{"compound": "elementary step RhCl(PF3)* + * → RhCl* + PF3* on Rh(211)", "method": "harmonic transition-state theory on optB88-vdW//rev-vdW-DF2", "remark": "the same calculation in rev-vdW-DF2 missed its lab check on barriers", "log10 of the forward rate constant in s⁻¹ at 200 °C": 8.5, "log10 of the forward rate constant in s⁻¹ at 300 °C": 9.1, "log10 of the forward rate constant in s⁻¹ at 400 °C": 9.6, "log10 of the backward rate constant in site⁻¹ s⁻¹ at 300 °C and unit coverages": 7.8}
{"compound": "amorphous Ga-Zn oxide (Ga:Zn = 2:1)", "system": "Ga atom (neighbours O at 1.82, 1.84 and 1.88 Å; nearest metal Ga at 2.80 Å; 1.48 Å from the defect) at an O vacancy (charge +1; the missing O was bonded to 3 Ga; nearest metals Ga at 1.5 Å, Ga at 2.0 Å, Ga at 2.9 Å, Zn at 3.4 Å and Ga at 3.5 Å)", "method": "HSE06 on r²SCAN geometries", "remark": "a learned potential made the glass; this form is never the stable one in HSE06", "Ns↑ − Ns↓ in the atom's PAW sphere [electrons]": 0.053, "on-site p spin magnetisation within the PAW radius [electrons]": 0.087, "d contribution to the atomic spin moment inside the PAW sphere [electrons]": 0.015}